First-principles data

trigonal hafnium titanium carbide Hf₂TiC₃(101̄0) surface (P3̄m1, trigonal), 11.2 Å slab by PET-MAD-S 1.6 (machine-learned potential) => surface energy 4.1 J/m2
příbramite (CuSbSe₂) (Pnma, orthorhombic), (010) surface, 10.1 Å slab by SevenNet-l3i5 (machine-learned potential) => surface energy 0.2 J/m2
Ca2AgGa (Amm2), (010) surface, 8.2 Å film by PBE (remark: doubtful: it includes the strain energy of another functional's geometry) => surface energy 0.8 J/m2
LiZn (Pm-3m) by PBEsol => formation enthalpy -0.1 eV per atom